Crystal & Space group & Case & Theory & Remark & Result \\
\hline
W₂N & I4₁/amd & suspended 0.57 nm diameter [100]-oriented nanowire, 9 atoms per repeat, as W6N3, 300 K, current along the wire & PBEsol on rescaled r2SCAN geometries & not checked against measurements; partly reconstructed from the ideal cut & ballistic conductance 1.01 G₀; ballistic conductance per cross-sectional area 0.313 ×10¹⁵ S/m²; ratio to the bulk's ballistic conductance per area 0.341; ratio to the bulk's conductivity (at the same constant relaxation time) 0.150; share of the ballistic conductance in the majority spin channel 51 % \\
Re & P6₃/mmc & suspended 0.97 nm diameter [21̄1̄0]-oriented nanowire, 14 atoms per repeat, 300 K, current along the wire & PBEsol on rescaled r2SCAN geometries & not checked against measurements & ballistic conductance 13.3 G₀; ballistic conductance per cross-sectional area 1.39 ×10¹⁵ S/m²; ratio to the bulk's ballistic conductance per area 1.20; ratio to the bulk's conductivity (at the same constant relaxation time) 1.13 \\
IrAl & Pm-3m & free-standing 2 nm diameter [111] nanowire, 122 atoms per repeat, as Al61Ir61, 300 K, current along the wire & DFT-r2SCAN & not checked against measurements & ballistic conductance 9.71 G₀; ballistic conductance per cross-sectional area 0.238 ×10¹⁵ S/m²; ratio to the bulk's ballistic conductance per area 0.774; ratio to the bulk's conductivity (at the same constant relaxation time) 0.373 \\
NbSi₂ & P6₂22 & suspended 0.87 nm diameter [0001]-oriented nanowire, 27 atoms per repeat, as Nb9Si18, 300 K, current along the wire & RPBE on rescaled r2SCAN geometries & not checked against measurements; partly reconstructed from the ideal cut; functionals differ widely on its moments; very sensitive to the Fermi level & ballistic conductance 1.48 G₀; ballistic conductance per cross-sectional area 0.188 ×10¹⁵ S/m²; ratio to the bulk's ballistic conductance per area 0.553; ratio to the bulk's conductivity (at the same constant relaxation time) 0.126 \\
AlCo & Pm3̄m & suspended 1.91 nm diameter [110]-oriented nanowire, 102 atoms per repeat, as Al51Co51, 300 K, current along the wire & r2SCAN on rescaled PBEsol geometries & not checked against measurements; the k-mesh may miscount a channel & ballistic conductance 11.7 G₀; ballistic conductance per cross-sectional area 0.315 ×10¹⁵ S/m²; ratio to the bulk's ballistic conductance per area 0.829; ratio to the bulk's conductivity (at the same constant relaxation time) 0.510; share of the ballistic conductance in the majority spin channel 52 % \\
HfAl₃ & I4/mmm & suspended 0.56 nm diameter [110]-oriented nanowire, D022 structure, 8 atoms per repeat, as Al6Hf2, 300 K, current along the wire & DFT-r2SCAN & not checked against measurements; partly reconstructed from the ideal cut; magnetic here, unlike the bulk, perhaps spuriously; functionals differ widely on its moments & ballistic conductance (Fermi level shifted by -0.2 eV) 2.80 G₀; ballistic conductance (Fermi level shifted by -0.1 eV) 2.07 G₀; ballistic conductance (Fermi level shifted by +0.1 eV) 2.35 G₀; ballistic conductance (Fermi level shifted by +0.2 eV) 2.42 G₀ \\
AlCu₃ & Pmmn & suspended 0.49 nm diameter [001]-oriented nanowire, with the a axis shorter than b, 7 atoms per repeat, as Al2Cu5, 300 K, current along the wire & PBEsol on rescaled r2SCAN geometries & not checked against measurements; partly reconstructed from the ideal cut; run without spin, though it may be magnetic & ballistic conductance (Fermi level shifted by -0.2 eV) 1.80 G₀; ballistic conductance (Fermi level shifted by -0.1 eV) 1.66 G₀; ballistic conductance (Fermi level shifted by +0.1 eV) 3.30 G₀; ballistic conductance (Fermi level shifted by +0.2 eV) 3.00 G₀ \\
IrAl₃ & P6₃/mmc & suspended 1.6 nm diameter [21̄1̄0]-oriented nanowire, 56 atoms per repeat, as Al42Ir14, 300 K, current along the wire & PBEsol on rescaled r2SCAN geometries & not checked against measurements; partly reconstructed from the ideal cut; a slightly lower magnetic state may exist & ballistic conductance (Fermi level shifted by -0.2 eV) 8.75 G₀; ballistic conductance (Fermi level shifted by -0.1 eV) 7.60 G₀; ballistic conductance (Fermi level shifted by +0.1 eV) 8.06 G₀; ballistic conductance (Fermi level shifted by +0.2 eV) 9.09 G₀ \\